LiCrTe₂ (R3̄m); HSE06 hybrid DFT; total magnetic moment per atom 0.75 μB per atom
Ca₄Mn₄P₄CN₃ (I4mm); HSE06 hybrid DFT; total magnetic moment per atom 0.54 μB per atom
VAu₄ (C2/m), (001) biaxial strain, ε = -1.6%; r2SCAN meta-GGA; total magnetic moment per atom 0.00 μB per atom; vs measured: unstrained VAu4 (phase not stated): saturation moment per atom 0.166 μB (4.2 K, at 44 kOe, ordered by annealing under compression)
MnPd2Al4 (R-3m), on the lattice of MnNi2Al4; r2SCAN meta-GGA; total magnetic moment per atom 0.40 μB per atom
V₂SnO₆ (P3̄1m), magnetic moments reversed on every other (0001) plane; HSE06 hybrid DFT; total magnetic moment per atom 0.00 μB per atom
Sc3RhCo2 (I4/mmm), at 1.5 GPa; DFT (PBEsol); total magnetic moment per atom 0.03 μB per atom
Ag2Cr3TaS8 (R-3m), spins up-up-down; r2SCAN meta-GGA; total magnetic moment per atom 0.21 μB per atom
CrAu₄ (C2/m); MS0; total magnetic moment per atom 0.00 μB per atom
MnCr₃Pt₁₂ (Im3̄m); optB88-vdW; total magnetic moment per atom 0.76 μB per atom
Ca2RuO4 (Cmce), at 16 GPa; HSE06 hybrid DFT; total magnetic moment per atom 0.29 μB per atom
TiMoCo3Pt3 (P-4m2), -0.75% biaxial strain in the (001) plane; DFT (PBEsol); total magnetic moment per atom 0.35 μB per atom
SrV₃O₈ (P2₁/m); HSE06 hybrid DFT; total magnetic moment per atom 0.08 μB per atom
Re₂Co₂Pd₂GaAl (P4̄m2); HSE06 hybrid DFT; total magnetic moment per atom 0.76 μB per atom
Ti₄CoO₈ (C2/m); r2SCAN meta-GGA; total magnetic moment per atom 0.08 μB per atom
MoAu₈ (I4/mmm); MS0; total magnetic moment per atom 0.28 μB per atom
Mn₂Mo₃Pt₂Ni₃ (P4/mmm), (110) biaxial strain, ε = +1%; DFT (PBEsol) (remark: doubtful: a reported test of magnetic order or of stability may not show what is said of it); total magnetic moment per atom 0.76 μB per atom